Computed values

| formula | space group | functional | result |
|---|---|---|---|
| Ta3Nb8 | C2/m, monoclinic | r2SCAN meta-GGA | resistivity times mean free path along worst axis 5.79 ×10⁻¹⁶ Ω m² |
| Hf2Ru3In | P4/mmm, tetragonal | r2SCAN meta-GGA | field gradient Vzz (Hf) 3.50 ×10²¹ V/m²; field gradient's asymmetry (Hf) 0.00; quadrupole coupling size (Hf) 285 MHz; highest NQR line (Hf) 61.2 MHz; field gradient Vzz (In) -4.08 ×10²¹ V/m²; field gradient's asymmetry (In) 0.00 |
| LaScO3 | P63/mmc | r2SCAN meta-GGA | distance to the next valence band 0.22 eV |
| Y4RhAl12 | Im-3m, cubic | r2SCAN meta-GGA | permittivity at 633 nm (ε1) 3.3; permittivity at 633 nm (ε2) 24 |